DFT results

HSE06-D3(BJ)//r2SCAN+rVV10 predicts that the reaction O-H* + RuCp2 → O-Ru(C5H5)* + CpH (RuCp2 = bis(cyclopentadienyl)ruthenium) at a full inhibitor layer of bis(dimethylamino)dimethylsilane (bound by SiMe2(NMe2)2 + H* → SiC4H12N* + C2H7N; 0.7 per nm²) on methylated amorphous SiO2 (a model of SiOCH), with 2.8 Si-CH3 and 1.4 OH per nm² (1.45 nm² cell) (remark: not checked against measurements; one patch of a glass that a learned potential made; the slab may have a lower form) has a TS energy relative to separated reactants of 2.03 eV, an ETS − EIS, with the adsorbed state as initial state (IS) of 2.74 eV, a shift of the transition-state energy by the inhibitor, inhibited less uninhibited surface, each at its best site of 0.57 eV, an energy of the adsorbed products relative to the separated reactants of 1.24 eV and an overall reaction energy, separated reactants to separated products of 2.62 eV.